{"formula": "Nb6C5(11-1) grown on AlInAs2(100) [zincblende (110)]", "xc": "r2SCAN+rVV10", "shortest distance across the interface [Å]": 2.49, "interfacial dipole [eV]": -0.80}
{"formula": "Ho(10-10) grown on In2S3(001)", "xc": "r2SCAN+rVV10", "shortest distance across the interface [Å]": 2.57, "interfacial dipole [eV]": -1.52}
{"formula": "NaNO3(0001) grown on SiO2(101) (P41212)", "xc": "r2SCAN+rVV10", "shortest distance across the interface [Å]": 1.70, "interfacial dipole [eV]": -2.04}
{"formula": "P63/mmc Cr2AlC(0001) on Fm-3m CaF2(111)", "xc": "r2SCAN+rVV10", "shortest distance across the interface [Å]": 2.09, "interfacial dipole [eV]": 1.78}
{"formula": "HfRu(110) grown on IrSb3(110)", "xc": "r2SCAN+rVV10", "shortest distance across the interface [Å]": 2.55}
{"formula": "Ti5Te4(100) grown on GaSb(110)", "xc": "r2SCAN+rVV10", "shortest distance across the interface [Å]": 2.73, "interfacial dipole [eV]": -0.71}
{"formula": "Co2FeAl(111) grown on RuAl2(001)", "xc": "r2SCAN+rVV10", "shortest distance across the interface [Å]": 2.23, "interfacial dipole [eV]": -0.52}
{"formula": "P63/mmc Co(0001) on P42/nmc HfO2(101)", "xc": "r2SCAN+rVV10", "shortest distance across the interface [Å]": 2.02, "interfacial dipole [eV]": 0.57}